| formula | symmetry | case | method | remark | result |
|---|---|---|---|---|---|
| monoclinic MnCo₂Se₆ | #12 | two-dimensional crystal, thickness 1 layer | MS-B86bl | - | work function 5.47 eV |
| monoclinic Na₃LiNpO₅ | #8 | - | HSE06 | doubtful: it includes the strain energy of another functional's geometry | energy of mixing from Na4NpO5 and Li4NpO5 in the I4/m structure 9.051 meV/atom |
| trigonal Pt₂Al₃ | #164 | Ir dopant on an Al site (11-fold site), 1 out of 27 | HSE06 | - | substitution energy 2.85 eV |
| zincblende indium antimonide | #216 | - | r2SCAN | - | theoretical gap between filled and empty levels 0.021 eV |
| rhombohedral Mg₂In₃ | #166 | - | r2SCAN | - | lattice constant a 3.406 Å; lattice constant c 35.60 Å; density 5.475 g/cm³; mean distance to the nearest neighbour 3.072 Å; shortest distance between two atoms 3.069 Å |
| monoclinic InSe₂ | #12 | two-dimensional crystal, thickness 1 layer | HSE03 | - | theoretical band gap 1.22 eV |
| triclinic Ta₂Sn₃SSe₉ | #1 | neutral vacancy on the Se sublattice (site 5 of 9), 30-atom cell, μi = μi(pure element) | HSE06+D3(BJ) | doubtful: it includes the strain energy of another functional's geometry | formation energy 2.04 eV |
| orthorhombic TaNb₂Mo₂Si₁₀ (010) surface | #69 | t_film = 8.0 Å | MACE-MPA-0 (machine-learned potential) | - | surface energy 2.13 J/m2 |
| cubic La2O3 | Ia-3 | W substituting for La (site 1 of 2), 1 in 16 | r2SCAN | - | lattice constant a 11.28 Å; mean distance from the doped site to its 6 nearest neighbours 2.200 Å; change in volume per atom -2.704 % |
| monoclinic Na₂IrO₄ (001) surface | #12 | t_film = 5.2 Å | PBEsol | - | surface energy 0.38 J/m2 |
| orthorhombic BaSc₂ZrO₆ | #31 | - | SCAN+rVV10 | - | theoretical widest gap near the Fermi level 4.437 eV; theoretical gap between filled and empty levels 4.437 eV |
| cubic rhenium ditelluride | #205 | - | rVV10 | doubtful: it includes the strain energy of another functional's geometry | formation energy 0.33 eV/atom |